First-principles data

Be2P2Sr in P-3m1, trigonal
functional: PET-OMat-S (machine-learned potential)
E_f: -0.69 eV per atom